First-principles data

Crystal, Symmetry, System, Functional, Remark, Result
silicon, Fd-3m, "W on Si's site at the 90° Shockley partial, Burgers vector 1/6⟨112⟩, line along ⟨110⟩, glide plane (111), core structure: glide set, with the double-period reconstruction, one defect per 15.4 Å of line", DFT-r2SCAN, not checked against measurements, (0/-1) transition level above the bulk valence band maximum for the defect at the dislocation core 0.38 eV
GaP, F-43m, "As on Ga's site at the Ga core of the 90° Shockley partial, Burgers vector 1/6⟨112⟩, line along ⟨110⟩, glide plane (111), core structure: glide set, with the double-period reconstruction, one defect per 15.4 Å of line", HSE06 on r2SCAN geometries, "not checked against measurements; includes the potential of a charged line, which depends on the cell", (+2/+1) transition level above the bulk valence band maximum for the defect at the dislocation core 1.22 eV; (+1/0) transition level above the bulk valence band maximum for the defect at the dislocation core 1.44 eV
indium phosphide, F-43m, "Ga on P's site at the P core of the 90° Shockley partial, Burgers vector 1/6⟨112⟩, line along ⟨110⟩, glide plane (111), core structure: glide set, with the double-period reconstruction, one defect per 16.7 Å of line", HSE06 on r2SCAN geometries, not checked against measurements, ε(-1/-2) − E_VBM in the bulk 1.09 eV
silicon carbide, F-43m, "interstitial N at the C core of the Lomer edge dislocation, Burgers vector 1/2⟨110⟩, line along ⟨110⟩, glide plane (001), core structure: 5/7 ring, one defect per 12.3 Å of line", HSE06 on r2SCAN geometries, not checked against measurements; the crystal between the cell's cores is strongly sheared, ε(0/-1) − E_VBM in the bulk 2.20 eV
aluminum arsenide, F-43m, "Al vacancy at the Al core of the 90° Shockley partial, Burgers vector 1/6⟨112⟩, line along ⟨110⟩, glide plane (111), core structure: glide set, with the double-period reconstruction, one defect per 16.1 Å of line", DFT-r2SCAN, not checked against measurements, ε(+3/+1) − E_VBM in the bulk 0.27 eV; ε(+1/0) − E_VBM in the bulk 0.34 eV; ε(0/-1) − E_VBM in the bulk 0.56 eV; ε(-1/-2) − E_VBM in the bulk 0.85 eV; ε(-2/-3) − E_VBM in the bulk 1.19 eV
zinc sulfide, F-43m, "P on S's site at the S core of the 30° Shockley partial, Burgers vector 1/6⟨112⟩, line along ⟨110⟩, glide plane (111), core structure: glide set, unreconstructed, one defect per 15.2 Å of line", DFT-r2SCAN, not checked against measurements, ε(0/-1) − E_VBM in the bulk 0.46 eV
GaAs, F-43m, "P on Ga's site at the Ga core of the 90° Shockley partial, Burgers vector 1/6⟨112⟩, line along ⟨110⟩, glide plane (111), core structure: glide set, with the double-period reconstruction, one defect per 16.0 Å of line", DFT-r2SCAN, "not checked against measurements; includes the potential of a charged line, which depends on the cell", (+2/+1) transition level above the bulk valence band maximum for the defect at the dislocation core 0.59 eV; (+1/0) transition level above the bulk valence band maximum for the defect at the dislocation core 0.75 eV
C, Fd-3m, "interstitial H at the Frank partial of interstitial type, Burgers vector 1/3⟨111⟩, line along ⟨110⟩, fault plane (111), core structure: 5/7 ring, with every atom fourfold, one defect per 10.1 Å of line", DFT-r2SCAN, not checked against measurements, (+1/0) transition level above the bulk valence band maximum for the defect at the dislocation core 0.23 eV; (0/-1) transition level above the bulk valence band maximum for the defect at the dislocation core 2.51 eV; ε(+1/0) − E_VBM in the bulk 1.00 eV; ε(0/-1) − E_VBM in the bulk 3.39 eV
gallium nitride, P6_3mc, "Cr on Ga's site at the threading edge (a-type) dislocation, Burgers vector 1/3⟨11-20⟩, line along [0001], glide plane (1-100), core structure: 8 ring, one defect per 10.4 Å of line", DFT-r2SCAN, not checked against measurements, (+1/0) transition level above the bulk valence band maximum for the defect at the dislocation core 1.24 eV; (0/-1) transition level above the bulk valence band maximum for the defect at the dislocation core 1.97 eV; ε(+1/0) − E_VBM in the bulk 1.82 eV
boron arsenide, F-43m, "N on As's site at the As core of the 30° Shockley partial, Burgers vector 1/6⟨112⟩, line along ⟨110⟩, glide plane (111), core structure: glide set, with its core atoms paired along the line, one defect per 13.5 Å of line", HSE06 on r2SCAN geometries, "not checked against measurements; includes the potential of a charged line, which depends on the cell", (0/-2) transition level above the bulk valence band maximum for the defect at the dislocation core 0.34 eV